Calculated properties

Calculations on a sheet of TiF (R-3m) (2 layers thick) with DFT-r2SCAN yield an average DOS within approximately ±0.2 eV of the Fermi level of 0.326 states/eV per atom.

Calculations on the (001) surface plane of IrBiO4 (P2_1/c) (11.0 Å thick film) with DFT-r2SCAN yield an average nearest-neighbor distance of 1.980 Å, a slab thickness between the outermost nuclei of 10.01 Å and a shortest interatomic distance d_min of 1.855 Å.

Calculations on In4P3Sb (R3m) with PET-OMat-S (machine-learned potential) yield a compression modulus of 50 GPa.

With MACE-MPA-0 (machine-learned potential), we obtain for Ir2CoNi (I-4m2) (remark: without LO-TO splitting) a highest optical phonon frequency at Γ of 200 cm-1.

Calculations on Ti2SnN (P63/mmc) with HSE03 yield a calculated band gap E_g of 0.00 eV.

Calculations on oxygen replacing fluorine in SrMoF6 (Fm-3m) (1/24 substitution) with DFT-PBEsol yield a ΔE_sub of 0.14 eV.

With DFT-r2SCAN, we obtain for silicon replacing aluminum in LiZn2AlO4 (I-42m) (1/5 substitution) (remark: doubtful) a ΔE_sub of 1.65 eV.

With DFT-PBEsol, we obtain for a (110) film of Nb4W3Mo4 (about 9 Å thick, orientation given in the ordered crystal's axes, with tantalum in place of the outermost tungsten) an average nearest-neighbor distance of 2.663 Å, a thickness between the outermost atoms of 8.130 Å and a nearest-neighbour distance from a substitution site to the rest of the slab of 2.736 Å.